Simulation summary

Crystal; Space group; Case; Theory; Density of states within about 0.2 eV of the Fermi level [states/eV per atom]; Spin polarisation near the Fermi level [%]; Largest spin moment on one atom [μB]
(010)-oriented Co₄Ni surface; Immm, No. 71; 3.5 Å thick; r2SCAN; 0.842; -64.85; 1.940